Calculated properties

With PBEsol, we obtain for AgIn4 [I4/m] a calculated bandgap of 0.00 eV.
Calculations on SmCo2B2 [I4/mmm] with PBEsol yield a calculated bandgap of 0.00 eV.
With HSE06, we obtain for a (11-20) slab of ScMoO2 [R-3m] (d_slab = 9.1 Å) (remark: doubtful: a missing or small moment may come from starting with too little spin, or none) a calculated bandgap of 0.00 eV.
With DD-RSH-CAM, we obtain for SrGaTaO5 [C2/c] a calculated bandgap of 6.55 eV.
Calculations on a (001) slab of NiTi2O5 [Cmcm] (d_slab = 4.9 Å) with r2SCAN+rVV10 yield a calculated bandgap of 2.19 eV.
With PBEsol, we obtain for Hf2TiN2O3 [Amm2] a calculated bandgap of 1.97 eV.
With sX-LDA, we obtain for a (11-20) slab of MgPb2SSe2 [P3m1] (d_slab = 8.2 Å) a calculated bandgap of 1.93 eV.
With HISS, we obtain for NpSeO5 [P21/m] a calculated bandgap of 4.27 eV.
Calculations on a 2D sheet of ZrTi2Sn2Se10 [C2/m] (1L nanosheet) with HSE06+D3(BJ) yield a calculated bandgap of 0.85 eV.
With HSE06, we obtain for Hf2InC [R3m] a calculated bandgap of 0.00 eV. In experiments on Hf2InC (211 MAX phase, P63/mmc), the band gap is 0 eV (a metal, no gap).
With r2SCAN, we obtain for a (11-20) slab of FeIr2 [P-3m1] (d_slab = 4.0 Å) a calculated bandgap of 0.00 eV.
Calculations on a (100) slab of ZrTaSi [P4/nmm] (d_slab = 9.5 Å) with r2SCAN+SOC yield a calculated bandgap of 0.00 eV.
Calculations on RbMoCl6 [R-3m] with HSE06 yield a calculated bandgap of 1.36 eV.
With HSE06, we obtain for InPO4 [I-4] a calculated bandgap of 5.28 eV. Experimentally, InPO4 (Cmcm) has a band gap of 3.8 eV.
With r2SCAN, we obtain for a (11-20) slab of Ti2Fe3Sb2 [R3m] (d_slab = 6.3 Å) (remark: doubtful: the gap is so narrow that the bands may be crossed or inverted) a calculated bandgap of 0.02 eV.
With HSE06, we obtain for a (110) slab of Ag5SF4 [I4/m] (d_slab = 11.0 Å) a calculated bandgap of 0.00 eV.